Ti3Sn11O7 (P21) was studied in r2SCAN meta-GGA, where its E_f equals -1.5 eV per atom. Within r2SCAN meta-GGA, ErPtGa5 (P4/mmm) is found to have a r2SCAN logarithmically averaged phonon energy ħω_log of 11.2 meV, an intrinsic London penetration depth calculated with r²SCAN of 40 nm, a clean-limit coherence length (r2SCAN) of 435 nm, a superconducting gap variation over the Fermi surface (r2SCAN) of 29 %, a twice the first moment of the Eliashberg function α²F(ω) in r2SCAN of 110 meV² and a depairing critical current density in the clean limit of 14 MA/cm². Within r2SCAN meta-GGA, Nb6PtGe (Pm-3, no. 200) is found to have a V/N of 17 Å3/atom. In2Te3Se2 (C2/m, no. 12) was studied in G0W0@r²SCAN (with r²SCAN's spin-orbit coupling added), where its theoretical Eg^dir (G0W0+SOC) equals 1.48 eV and its theoretical Eg,dir − Eg (G0W0+SOC) equals 0.31 eV. ordered Ge0.5Si0.5As (Cm, no. 8) (carriers: electrons) was studied in HSE06 with spin-orbit coupling where it matters, over all directions, where its conduction-band effective mass equals 0.30 mₑ. Na8CaPd (Cmcm) was studied in revTPSS, where its E_f equals -0.1 eV per atom. Within r2SCAN meta-GGA, Tl2AgBrCl2 (P1, no. 1) is found to have a total magnetic moment per atom of 0.0 Bohr magnetons per atom. Ra4Ba4PtHf7O24 (P-43m, no. 215) was studied in r²SCAN+rVV10, where its V/N equals 14 Å3/atom.